single Pd atom on S-deficient freestanding monolayer 1T-PtS2, with a closest pair of S atoms removed from the top and bottom surfaces, at the site where it adsorbs
functional: r2SCAN+rVV10
QB(Pd): 0.12 e
Hirshfeld magnetic moment of Pd: 0.00 Bohr magnetons
total magnetic moment: 0 Bohr magnetons
distance of closest approach between Pd and Pt atoms: 2.55 angstrom

single Pd atom on free-standing graphene with a C monovacancy, at the site where it adsorbs
functional: r2SCAN+rVV10
QB(Pd): 0.40 e
Hirshfeld magnetic moment of Pd: 0.00 Bohr magnetons
total magnetic moment: 0 Bohr magnetons
distance of closest approach between Pd and C atoms: 1.93 angstrom

Re [P63/mmc], substitutional Pd solute on the Re site at the (0001) deformation fault (I2)
functional: r2SCAN meta-GGA
palladium Bader net charge at the nearest site to the fault plane: -0.49 e
d_min(Pd–X) at the site nearest the fault plane, X = any neighboring atom: 2.748 angstrom
Bader charge of Pd far from the fault: -0.52 e
distance between Pd and its closest neighboring atom, far from the fault: 2.733 angstrom
relaxation volume Ω_rel in the bulk-like region distant from the fault: -0.6 Å^3

AlNi [Pm-3m], Pd substituting for Ni at the (110) antiphase boundary, displacement vector 1/2[1-11], after lateral displacement from the ideal structure
functional: r2SCAN meta-GGA
palladium Bader net charge at the nearest site to the fault plane: -2.16 e
d_min(Pd–X) at the site nearest the fault plane, X = any neighboring atom: 2.532 angstrom
Bader charge of Pd far from the fault: -2.32 e
distance between Pd and its closest neighboring atom, far from the fault: 2.544 angstrom
relaxation volume Ω_rel in the bulk-like region distant from the fault: 5.4 Å^3

one Pd adatom on free-standing monolayer 1T-PtSe2 with one Pt vacancy, at its adsorption site for approach from above
functional: r2SCAN+rVV10
QB(Pd): 0.13 e
Hirshfeld magnetic moment of Pd: 0.00 Bohr magnetons
total magnetic moment: 0 Bohr magnetons
distance of closest approach between Pd and Se atoms: 2.42 angstrom

Al [Fm-3m], (111) cleavage with Pd replacing Al atoms at the fracture plane, palladium sheet concentration 3.63/nm², equivalent to 1 in every 4 primitive planar cells, neutral supercell, to be split at an interlayer distance of 2.30 Å, Pd in the still intact crystal
functional: r2SCAN meta-GGA
net Bader charge of palladium: -1.83 e
shortest palladium-aluminum distance: 2.776 angstrom
expansion perpendicular to the sheet: -0.07 angstrom

one Pd atom on unsupported monolayer hexagonal BN containing a Stone-Wales defect, at its adsorption site for approach from above
functional: r2SCAN+rVV10
remark: the atom heals the defect
QB(Pd): 0.09 e
Hirshfeld magnetic moment of Pd: 0.00 Bohr magnetons
total magnetic moment: 0 Bohr magnetons
distance of closest approach between Pd and N atoms: 2.25 angstrom
distance of closest approach between Pd and B atoms: 2.31 angstrom

W [Im-3m], W-site Pd at the energy barrier top for 1/2[1-11] shear on (110)
functional: r2SCAN meta-GGA
palladium Bader net charge at the nearest site to the fault plane: -0.79 e
d_min(Pd–X) at the site nearest the fault plane, X = any neighboring atom: 2.731 angstrom
Bader charge of Pd far from the fault: -0.77 e
distance between Pd and its closest neighboring atom, far from the fault: 2.771 angstrom
relaxation volume Ω_rel in the bulk-like region distant from the fault: -0.5 Å^3

one Pd atom on substrate-free monolayer 1H-MoSe2 with an isolated O_Se point defect in the top Se sublayer, at its adsorption site for approach from above
functional: r2SCAN+rVV10
QB(Pd): 0.13 e
Hirshfeld magnetic moment of Pd: 0.00 Bohr magnetons
total magnetic moment: 0 Bohr magnetons
distance of closest approach between Pd and Se atoms: 2.39 angstrom
distance of closest approach between Pd and Mo atoms: 2.79 angstrom

one Pd atom on a free-standing pristine TaS2 monolayer with the trigonal prismatic 1H structure, at the site where it adsorbs
functional: rev-vdW-DF2
QB(Pd): 0.24 e
Hirshfeld magnetic moment of Pd: 0.00 Bohr magnetons
total magnetic moment: 0 Bohr magnetons
distance of closest approach between Pd and S atoms: 2.38 angstrom
distance of closest approach between Pd and Ta atoms: 2.83 angstrom

bare Pd(111) slab, surface Pd atom (bonded to 12 Pd; 2.2 Å below the surface's top heavy atom; one of 16 alike)
functional: r2SCAN on r2SCAN+rVV10 geometries
initial-state Bader charge of Pd (no core hole): 0.03 e
q_Bader(Pd) with the core hole (hole charge included): 0.19 e

Si2Ti [Fddd], point defect Pd_Si
functional: r2SCAN meta-GGA
net Bader charge of palladium: -0.90 e
local magnetic moment on Pd: 0.0 Bohr magnetons
V_rel: 5.9 Å^3
shortest palladium-silicon distance: 2.53 angstrom
shortest palladium-titanium distance: 2.65 angstrom

Pt [Fm-3m], substitutional Pd solute on the Pt site at a coherent (111) twin boundary
functional: r2SCAN meta-GGA
palladium Bader net charge at the nearest site to the fault plane: 0.16 e
d_min(Pd–X) at the site nearest the fault plane, X = any neighboring atom: 2.787 angstrom
Bader charge of Pd far from the fault: 0.17 e
distance between Pd and its closest neighboring atom, far from the fault: 2.784 angstrom
relaxation volume Ω_rel in the bulk-like region distant from the fault: -0.5 Å^3

RuAl [Pm-3m], Pd migration by the vacancy mechanism, on Ru's site, paired with a vacancy of Ru
functional: r2SCAN meta-GGA
QB(Pd, TS) from Bader charge analysis: -1.55 e
Pd magnetic moment at the saddle point: 0.0 Bohr magnetons
transition-state relaxation volume: 3.2 Å^3
d_min(Pd-Al) at the TS: 2.61 angstrom
d_min(Pd-Ru) at the TS: 2.89 angstrom

Pd atom dissolved interstitially in amorphous Ru50Ta50, seeded in the largest open-volume sites and relaxed, site-averaged
functional: r2SCAN meta-GGA
remark: a learned potential made the glass
Bader charge of Pd at the saddle point of the lowest-barrier hop: -0.83 e
Bader volume of Pd at the saddle point of the lowest-barrier hop: 17.4 Å^3
local magnetic moment of Pd at the transition state of the lowest-barrier jump: 0.0 Bohr magnetons
nearest-neighbour distance of Pd at the saddle point of the lowest-barrier hop: 2.49 angstrom

Au [Fm-3m], palladium replacing gold at the intrinsic stacking fault on the (111) plane
functional: r2SCAN (VASP)
palladium Bader net charge at the nearest site to the fault plane: 0.1 e
d_min(Pd–Au) at the site closest to the fault plane: 2.897 angstrom
distance of the Pd atom from its nominal position when occupying the site nearest the fault plane: 0.01 angstrom
Bader charge of Pd far from the fault: 0.1 e
distance from Pd to its nearest Au neighbor in the bulk-like region far from the fault: 2.895 angstrom
off-site shift Δr(Pd) at a site remote from the fault: 0.00 angstrom

Ge [Fd-3m], interstitial Pd at the (111) extrinsic stacking fault, q = 0
functional: r2SCAN (VASP)
q_Bader(Pd) at the lowest-energy site in or beside the fault: -0.4 e
minimum Pd–Ge separation for the most stable site at or adjacent to the fault: 2.471 angstrom
Bader charge of Pd far from the fault: -0.3 e
distance from Pd to its nearest Ge neighbor in the bulk-like region far from the fault: 2.473 angstrom
relaxation volume Ω_rel in the bulk-like region distant from the fault: 14.9 Å^3

one Pd atom on a free-standing pristine MoTe2 monolayer with the trigonal prismatic 1H structure, at the site where it adsorbs
functional: r2SCAN+rVV10
QB(Pd): -0.18 e
Hirshfeld magnetic moment of Pd: 0.00 Bohr magnetons
total magnetic moment: 0 Bohr magnetons
distance of closest approach between Pd and Te atoms: 2.54 angstrom
distance of closest approach between Pd and Mo atoms: 2.96 angstrom

Pd atom dissolved interstitially in amorphous TaN, seeded in the largest open-volume sites and relaxed, site-averaged
functional: r2SCAN meta-GGA
remark: a learned potential made the glass
atoms-in-molecules (AIM) charge on Pd in its relaxed site: -0.57 e
volume of the Bader basin of Pd at its resting site: 18.6 Å^3
magnetic moment of Pd at rest (not at a saddle point): 0.0 Bohr magnetons
nearest-neighbour distance from Pd at its equilibrium position: 2.35 angstrom

TiN [Fm-3m], interstitial Pd
functional: r2SCAN meta-GGA
net Bader charge of palladium: 0.06 e
local magnetic moment on Pd: 0.0 Bohr magnetons
V_rel: 26.1 Å^3
shortest palladium-nitrogen distance: 2.07 angstrom
shortest palladium-titanium distance: 2.25 angstrom

TiAl3 [I4/mmm], Pd on Al's site, the lowest of the inequivalent sites
functional: r2SCAN meta-GGA
net Bader charge of palladium: -2.22 e
local magnetic moment on Pd: 0.0 Bohr magnetons
V_rel: -0.2 Å^3
shortest palladium-aluminum distance: 2.66 angstrom
shortest palladium-titanium distance: 2.90 angstrom

substitutional Pd on the Ta site in amorphous Ta2N, mean of the per-site values
functional: r2SCAN meta-GGA
remark: a learned potential made the glass
QB(Pd): -0.51 e
volume assigned to palladium by Bader partitioning of the charge density: 17.6 Å^3
Pd magnetic moment: 0.0 Bohr magnetons
separation of the palladium atom from its closest neighbor: 2.19 angstrom

Ag [Fm-3m], palladium replacing silver at the intrinsic stacking fault on the (111) plane
functional: r2SCAN (VASP)
palladium Bader net charge at the nearest site to the fault plane: -0.2 e
d_min(Pd–Ag) at the site closest to the fault plane: 2.884 angstrom
distance of the Pd atom from its nominal position when occupying the site nearest the fault plane: 0.00 angstrom
Bader charge of Pd far from the fault: -0.2 e
distance from Pd to its nearest Ag neighbor in the bulk-like region far from the fault: 2.882 angstrom
off-site shift Δr(Pd) at a site remote from the fault: 0.00 angstrom